Computed values

Task: estimate the r²SCAN+rVV10 result for a Sb monomer on Pt(111) (remark: the program warned about an electronic state).
Answer: distance to the nearest Pt atom (at the easiest hop's saddle) 2.51 Å, height above the clean surface's outermost atom (at the easiest hop's saddle) 1.98 Å, Bader charge (at the easiest hop's saddle) 0.78 e and magnitude of its Hirshfeld spin moment (at the easiest hop's saddle) 0.00 μB

Q: What does DD-PBE0 on HSE06 geometries give for Si on Hf's site next to a vacancy of O in HfO2 [Pca21] (charge -3, spin 1/2, on the O site with 3 Hf at a mean 2.10 Å, about C1 symmetry, nucleus: Si with 2 O at 1.76 to 1.79 Å and 2 Hf at 2.59 to 2.83 Å, part of the defect and with the most spin) (remark: the electron may be partly the host's own)?
A: The net spin on the atom (in its Voronoi cell) is 0.267 electrons.

Q: What does ωB97X-D3(BJ) give for the pre-reactive complex for the protonolysis reaction WCl₅ + PH₃ → W(PH₂)Cl₄ + HCl in the gas phase (doublet state)?
A: The H-Cl distance (bond that the reaction forms) is 3.12 Å and the H-Cl Mayer bond order (bond that the reaction forms) is 0.00.

Task: estimate the LAK on r²SCAN geometries result for a Zn atom (bonded to 4 O; 2.78 Å from the defect) at interstitial H (charge -1; as a hydroxyl; nearest metals Zn at 2.5 Å, In at 2.6 Å, In at 2.8 Å, Zn at 2.8 Å and In at 3.5 Å) in amorphous In-Zn oxide (In:Zn = 1:1) (remark: such values missed their lab check; a learned potential made the glass; it may ionize in a larger cell; metals trap two of the electrons, and in HSE06 such forms are almost never as stable as charge +1; includes a lasting rearrangement of the glass).
Answer: quadrupole coupling C_Q of ⁶⁷Zn -22.6 MHz

Task: estimate the harmonic transition-state theory on rev-vdW-DF2 result for the reaction MoH2Cp2* → MoHCp2* + H* on Mo(110) precovered with 1.1 (Cp) per nm² (A = 1.75 nm²) (remark: this method missed its lab check on clean surfaces' barriers; an adsorbate's ring lies on the surface, and has nearly left its metal; it may split as it lands; may be too fast, as any rise to the separated fragments isn't counted).
Answer: log10 of the forward rate constant in s⁻¹ (200 °C) 12.2, log10 of the forward rate constant in s⁻¹ (300 °C) 12.4 and log10 of the forward rate constant in s⁻¹ (400 °C) 12.6

Q: What does DFT (r2SCAN) give for polar orthorhombic (Pca21) HfO2 with Ce on 12.5% of the cation sites ((001) film at -2% biaxial strain, one quasi-random Hf28Ce4O64 cell, single domain, axis 1 the long one and 3 along the polarization as counted from fluorite) (remark: not checked against measurements)?
A: The piezoelectric constant e33 is -0.74 C/m², the piezoelectric constant e31 is -0.88 C/m², the piezoelectric constant e32 is -1.31 C/m², the piezoelectric constant e15 is 0.00 C/m² and the piezoelectric constant e24 is 0.76 C/m².

Q: What does DFT (r2SCAN) give for substitutional potassium on an tantalum site in a-Cu₅₀Ta₅₀ (site average) (remark: not checked against measurements; a learned potential made the glass; only 2 sites gave a value)?
A: The substitution energy (against bulk K and bulk Ta) is 4.90 eV.

Task: estimate the HSE06 on r²SCAN geometries result for an O atom (bonded to 2 Ga and 2 Zn; to 2 Ga and 1 Zn without the defect; 3.66 Å from the defect) at an O vacancy holding one H (charge -1; as H on metal; the missing O was bonded to 1 In and 2 Ga; nearest metals Ga at 1.7 Å, Ga at 2.1 Å, Ga at 2.5 Å, In at 3.2 Å and In at 3.4 Å) in amorphous In-Ga-Zn-O (In:Ga:Zn = 1:2:1) (remark: such values missed their lab check; a learned potential made the glass; metals trap two of the electrons, and in HSE06 such forms are almost never as stable as charge +1; includes a lasting rearrangement of the glass).
Answer: quadrupole coupling C_Q of ¹⁷O 2.58 MHz

Q: What does r²SCAN+rVV10 give for an O dangling bond (backed by one Al and one H) with F in place of the O near the interface of amorphous Al2O3 on monolayer WSe2 (in the amorphous Al₂O₃, 0.8 Å away from interface 2) (remark: one site in one model; includes a wider rearrangement of the stack; its depth differs with its charge; not checked against measurements)?
A: The passivation reaction energy (negative if exothermic) exchanging atoms with F2 molecules and O2 molecules (Fermi level at mid-gap of monolayer WSe2) is -1.82 eV.

Q: What does RPBE//rev-vdW-DF2 give for the reaction CH3OH* → CH3* + OH* on Ir(111) precovered with 2.5 Me-amd per nm² (1.61 nm² cell, Me-amd: N,N'-dimethylacetamidinate) (remark: a lower path, on which other bonds change too, may exist)?
A: The activation barrier from the adsorbed reactant is 2.48 eV, the reverse activation barrier from the separately adsorbed products is 2.10 eV and the energy of the transition state relative to the gas-phase reactant is 2.29 eV.

Q: What does HSE06 ΔSCF on r²SCAN geometries give for a random atom in Ga₂O₃ (amorphous) (pristine) (remark: not checked against measurements; a learned potential made the glass)?
A: The core-level Ga 2p binding-energy shift (relative to its element's mean in the defect-free film, mean over 16 sites) is 0.02 eV, the core-level Ga 2p binding-energy shift (relative to its element's mean in the defect-free film, lowest of 16 sites) is -0.30 eV, the core-level Ga 2p binding-energy shift (relative to its element's mean in the defect-free film, highest of 16 sites) is 0.39 eV, the scatter (1σ) of the core-level Ga 2p binding-energy shift (over 16 sites) is 0.20 eV, the core-level Ga 2p binding-energy shift (relative to its element's mean in the defect-free film, mean over the 8 sites where it's bonded to 4 O) is 0.16 eV and the core-level Ga 2p binding-energy shift (relative to its element's mean in the defect-free film, mean over the 7 sites where it's bonded to 5 O) is -0.11 eV.

Task: estimate the r²SCAN+rVV10 result for untwisted (0°) bilayer GaSe under in-plane interlayer translation from AbbA BccB to AbbA CaaC (in-plane lattice strained +4% along both axes, site letters run upward, cations lowercase and anions uppercase) (remark: not checked against measurements).
Answer: 2D elastic constant C11 of one layer 61.0 N/m and 2D elastic constant C12 of one layer 10.8 N/m

Task: estimate the r²SCAN-D4//ωB97X-D3(BJ) result for the product complex of the gas-phase reaction Hf(CH3)2Cp2 + Si(OH)3(Si(OH)3) → Hf(Si(OH)3)(CH3)Cp2 + Si(OH)3(CH3) (singlet; second reactant: a molecular model of an oxygen vacancy, which is an Si-Si bond; surface modeled: silica) (remark: not checked against measurements).
Answer: enthalpy at 298 K relative to the separated reactants -97.1 kJ/mol

Task: estimate the HISS result for a P antisite on the Ga site in GaP (gallium phosphide) (total magnetization (μB): 0 for q = +2, 1 for q = +1) (remark: such values missed their lab check).
Answer: relaxation energy (charge +2, from the geometry of charge +1) 0.68 eV, Huang Rhys factor (charge +2, from the geometry of charge +1) 22, effective phonon energy (charge +2, along the +2/+1 configuration coordinate) 30 meV, relaxation energy (charge +1, from the geometry of charge +2) 0.40 eV, Huang Rhys factor (charge +1, from the geometry of charge +2) 19 and effective phonon energy (charge +1, along the +2/+1 configuration coordinate) 20 meV

Q: What does r²SCAN+rVV10 give for an isolated Nb adatom on the bare MgO(100) surface (adsorbed without reacting with the surface) (remark: this method missed its lab check)?
A: The binding energy against the free atom (positive if bound) is 1.66 eV.

Q: What does DFT (r2SCAN) give for an O atom (bonded to 2 In and 1 Ga; to 2 In and 2 Ga without the defect; 3.74 Å from the defect) at interstitial H (charge -1; as H on metal; nearest metals In at 1.8 Å, In at 2.0 Å, Ga at 3.1 Å, Ga at 3.5 Å and Ga at 3.7 Å) in amorphous In-Ga oxide (In:Ga = 1:1) (remark: such values missed their lab check; a learned potential made the glass; usually not the lowest form at this charge)?
A: The quadrupole coupling C_Q of ¹⁷O is 4.67 MHz and the field-gradient asymmetry η is 0.66.